Calculated properties

Formula	Symmetry	Case	Theory	Calculated VBM–CBM gap [eV]	experiment
Ga2O3	No. 160	-1.5% biaxial strain in the (0001) plane	B1WC	3.7	unstrained Ga2O3 (phase not stated): band gap = 4.6 eV (probably optical gap)
Mg3HgS3Te	Pmm2	-	GW (G0W0@HSE06)	2.1	-
SrLiP	No. 187	-	DD-RSH-CAM	1.6	-
ordered Sn0.125Si0.875	No. 25	at 0.5 GPa	DFT-LDA	0.2	-